Calculated properties

* zinc-blende SiGe (space group F-43m), Au on Si's site, an ordered alloy, charge 0, spin 1/2, about Cs symmetry, nucleus: Au with 4 Ge at 2.43 to 2.51 Å, part of the defect, 2.5 Å from the atom with the most spin: HSE06 hybrid DFT (remark: transition-metal guests' couplings missed their lab check; not the lowest state that a search found; the ground state is unsure; sensitive to the k-mesh; rough, as it's sensitive to the k-mesh; the orbital term is left out, and may be large) ¹⁹⁷Au principal hyperfine coupling constant of smallest magnitude -8.52 MHz, principal component of the ¹⁹⁷Au HFC tensor with the middle absolute value -33.3 MHz, largest-magnitude principal value of the ¹⁹⁷Au hyperfine tensor -73.7 MHz, core-polarization contribution to the isotropic ¹⁹⁷Au hyperfine coupling -5.75 MHz
* zinc-blende GaP (space group F-43m), Au on Ga's site, charge +1, spin 3/2, about Td symmetry, nucleus: Au with 4 P at 2.42 Å, part of the defect and with the most spin: HSE06 hybrid DFT (remark: transition-metal guests' couplings missed their lab check; the ground state is unsure; the orbital term is left out, and may be large) ¹⁹⁷Au principal hyperfine coupling constant of smallest magnitude -59.7 MHz, principal component of the ¹⁹⁷Au HFC tensor with the middle absolute value -59.7 MHz, largest-magnitude principal value of the ¹⁹⁷Au hyperfine tensor -59.7 MHz, core-polarization contribution to the isotropic ¹⁹⁷Au hyperfine coupling -15.2 MHz